Formula & Space group & Functional & Formation energy [eV/atom] \\
\hline
K$_2$AgCuCl$_6$ & P2$_1$/c & r2SCAN+rVV10 & -1.37 \\
GaTa$_4$Te$_4$S$_4$ & F-43m & PBE & -0.70 \\
K$_2$AgVCl$_6$ & C2/m & r2SCAN+rVV10 & -1.74 \\
MgIn2F4 & Imm2 & r2SCAN & -2.62 \\
Pm$_2$Ac$_3$AsS$_3$ & P3m1 & r2SCAN+rVV10 & -1.94 \\
Zr3MnOs2 & P4/mmm & r2SCAN & -0.41 \\
CeAl$_8$ & I4/mmm & r2SCAN & -0.14 \\
Cs6Cu4O9 & Cm & r2SCAN & -1.09 \\
LiMgAg$_3$Al & I4/mmm & r2SCAN & -0.21 \\
Hf$_2$TiO$_6$ & Pca2$_1$ & HSE06 & -3.46 \\
RbBaPS$_4$ & Pnma & r2SCAN+rVV10 & -1.43 \\
tungsten(III) fluoride & Pm-3m & HSE06+D3 & -2.01 \\